Computed values

r2SCAN+D4 predicts that La2CuBiS5 [Ima2] has a hole effective mass m_h* harmonically averaged over directions of 1.546 m0.
rVV10 gives Ga2Te2BrI [Cm] a hole effective mass m_h* harmonically averaged over directions of 0.320 m0, a Hill shear modulus of 8.72 GPa, a polycrystalline Young's modulus (Hill) of 22.58 GPa and a Hill-averaged Poisson ratio of 0.294.
r2SCAN+D3(BJ)-ATM predicts that Li2InAlSe3S [Cm] (remark: doubtful) has a hole effective mass m_h* harmonically averaged over directions of 0.979 m0.
r2SCAN gives LaRhTe [F-43m] a hole effective mass m_h* harmonically averaged over directions of 0.218 m0, a Hill shear modulus of 33.47 GPa, a polycrystalline Young's modulus (Hill) of 89.61 GPa, a C11 of 168.6 GPa and a C12 of 54.49 GPa.
LDA predicts that ZnIn3PTe3Se [P1] has a hole effective mass m_h* harmonically averaged over directions of 0.152 m0.
PBEsol predicts that MgCd2ZnS4 [R3m] has a hole effective mass m_h* harmonically averaged over directions of 0.434 m0, a Hill shear modulus of 20.03 GPa, a polycrystalline Young's modulus (Hill) of 54.33 GPa, a C11 of 94.41 GPa and a C12 of 48.14 GPa.
r2SCAN predicts that CsNO2 [Imm2] (remark: doubtful) has a hole effective mass m_h* harmonically averaged over directions of 2.946 m0.
mBEEF gives NaLi2ScP2 [P-3m1] a hole effective mass m_h* harmonically averaged over directions of 0.376 m0.
HISS predicts that Sn2Ge3SeTe4 [Imm2] (remark: doubtful: the gap is so narrow that the bands may be inverted) has a hole effective mass m_h* harmonically averaged over directions of 0.128 m0.
r2SCAN gives HgPb2I2Cl2 [Cm] a hole effective mass m_h* harmonically averaged over directions of 0.601 m0 and a maximum zone-centre vibrational frequency of the computational cell of 181.9 cm-1.
mBEEF gives Sr4Zr3PbO12 [P-1] (remark: doubtful) a hole effective mass m_h* harmonically averaged over directions of 1.197 m0.
r2SCAN+SOC predicts that InPS2Se2 [P1] (remark: doubtful) has a hole effective mass m_h* harmonically averaged over directions of 0.804 m0.